Computed values

formula, space group, theory, mean plasma frequency [eV]
HfTe3, C2/m, "r²SCAN, from the Fermi surface", 3.69
LiNiGa2, Fm-3m, "PBE, from the Fermi surface", 6.95
CsPd5SbS2, P4/mmm, "PBEsol, from the Fermi surface", 3.43
Nb3As, I-4, "r²SCAN, from the Fermi surface", 1.75